A surface Hf atom (bonded to 6 O, and to Br of the adsorbate; 1.8 Å below the adsorbate-free surface's top heavy atom) beside the adsorbed product of the step O-H* + O-HfBr3* → (O)2HfBr2* + HBr (earlier: HfBr4 binds at O-H and loses Br as HBr) on HfO2(-111) (monoclinic, hydroxylated, 2.3 terminal OH nm⁻² + 2.3 bridging OH nm⁻²) (at a coverage of 0.76/nm²) was studied in r2SCAN+rVV10 (remark: the product may have lower forms), where its shortest bond length Hf-O equals 2.03 Å, its longest bond length Hf-O equals 2.27 Å and its bond length Hf-Br (to the adsorbate) equals 2.93 Å.